orthorhombic Sb2Se3, free-standing 2D crystal, 1L; rVV10; electron affinity (EA): 4.65 eV [lab value: Sb2Se3 (Pnma): electron affinity = 4.15 eV]
Zr2AlN (zirconium aluminum nitride) [P6_3/mmc, no. 194], C replacing N (C_N), site fraction 1/8; AM05 (remark: doubtful: it includes the strain energy of another functional's geometry); ΔE_sub: 1.61 eV